Computed values

Sr2PbSiCl2 (space group C2/c) by LDA (remark: doubtful: it includes the strain energy of another functional's geometry) => enthalpy of mixing ΔH_mix from the Immm end members Sr3SiCl2 and Pb3SiCl2 -162.7 meV/atom
SrPb5Si2Cl4 (space group C2/m) by r²SCAN (remark: doubtful: the cell and its end members may not have kept one structure) => enthalpy of mixing ΔH_mix from the Immm end members Sr3SiCl2 and Pb3SiCl2 -83.04 meV/atom
SrPb2SiCl2 (space group C2/m) by LDA (remark: doubtful: it includes the strain energy of another functional's geometry) => enthalpy of mixing ΔH_mix from the Immm end members Sr3SiCl2 and Pb3SiCl2 -137.4 meV/atom